{"formula": "AlGa5Sb6", "sg": "Pmm2, orthorhombic", "case": "neutral H at an interstitial site, 24-atom cell, from the pure elements", "xc": "HSE06 hybrid DFT", "remark": "doubtful: it includes the strain energy of another functional's geometry", "defect formation energy [eV]": 1.84}
{"formula": "rock salt indium(III) nitride", "sg": "Fm-3m, cubic", "case": "neutral Co at an interstitial site, 32-atom cell, from the pure elements", "xc": "N12", "remark": "doubtful: it includes the strain energy of another functional's geometry", "defect formation energy [eV]": 3.39}
{"formula": "CuLi4NBr2 (1 0 0)", "sg": "Immm, orthorhombic", "case": "9.1 Å film", "xc": "DFT (PBEsol)", "surface formation energy [J/m²]": 0.84}
{"formula": "VTiNb2O8", "sg": "Imm2, orthorhombic", "xc": "r2SCAN meta-GGA", "magnetization M [Bohr magnetons per atom]": 0.25}
{"formula": "Ga4MgSr (11-20)", "sg": "P-6m2, hexagonal", "case": "6.6 Å film", "xc": "r2SCAN meta-GGA", "work function [eV]": 3.38}
{"formula": "Ga7Cu2Sr3", "sg": "C2/m, monoclinic", "xc": "PET-OMAD-S (machine-learned potential)", "lowest ω_opt(Γ) (< 0 if imaginary) [1/cm]": 66.65}
{"formula": "HfCrFeAl", "sg": "F-43m", "case": "(110) surface, 8.6 Å film", "xc": "DFT-LDA", "work function [eV]": 4.26}
{"formula": "ScIrCoGa", "sg": "F-43m", "xc": "PET-OMat-S (machine-learned potential)", "remark": "without LO-TO splitting", "ω_max(Γ) [1/cm]": 275}